First-principles data

Holes in Hg5Se4S (space group R3m) was studied in r2SCAN + spin-orbit coupling (remark: The undoped crystal's own electrons and holes change the coefficient by 10 μV/K or more up to 10¹⁹ per cm³ at 300 K, up to 10²⁰ at 600 K and up to 10²⁰ at 900 K, and the second set's often at heavier doping and lower temperature too. Those values, of which some even have their sign reversed, hang on the overlap, and on giving electrons and holes the same relaxation time. r2SCAN can close a real gap. HSE06 gives these bands no gap), where its peak relaxation-time-normalized power factor at 300 K with S at least 100 μV K⁻¹ in absolute value equals 3.2 ×10¹⁰ W/(m K² s) and its peak relaxation-time-normalized power factor at 600 K with S at least 100 μV K⁻¹ in absolute value equals 19 ×10¹⁰ W/(m K² s). The O 1s core level of SrRu2O6 (space group P-31m) was studied in HSE06, where its binding energy relative to the valence band maximum equals 527.05 eV. Within r²SCAN, AlCaO6ScSi (space group C2) (at 600 K) is found to have a percentage ratio of third-order to harmonic forces under classical thermal sampling of 19, a 4ph percentage of the scattering rate of heat-carrying modes of 14 and a 100 × κC/(κP + κC) of 28. Within r2SCAN + spin-orbit coupling, n-type conduction in OsSi2 (space group C2/m) (remark: The undoped crystal's own electrons and holes change the coefficient by 10 μV/K or more up to 10²⁰ per cm³ at 300 K, up to 10²⁰ at 600 K and up to 10²¹ at 900 K, and the second set's often at heavier doping and lower temperature too. Those values, of which some even have their sign reversed, hang on the overlap, and on giving electrons and holes the same relaxation time. HSE06 gives these bands a gap of 0.24 eV) is found to have a thermoelectric power at 600 K and a carrier density of 1e+18 cm⁻³ of 42 μV K⁻¹, a thermoelectric power at 600 K and a carrier density of 1e+19 cm⁻³ of 41 μV K⁻¹, a thermoelectric power at 600 K and a carrier density of 1e+20 cm⁻³ of 24 μV K⁻¹ and a thermoelectric power at 600 K and a carrier density of 1e+21 cm⁻³ of -62 μV K⁻¹.